Compound & Symmetry & System & Functional & Mean outward shift of the defect site's first shell of neighbours [Å] & Largest shift of a host atom [Å] \\
\hline
Sc8InGaAl2N12 & P-1 & neutral V(N) (site 6 of 6), 24-atom cell & r²SCAN & 0.060 & 0.066 \\
rutile MgF2 & P42/mnm & neutral V(F), 24-atom cell & GGA-PBE & 0.008 & 0.021 \\